## BaMg3O4 (Pm-3m)
r2SCAN results
electron effective mass: 0.27 m_e

## ordered GeS0.2Se0.6Te0.2 (No. 107)
vdW-DF-cx results
electron effective mass: 0.21 m_e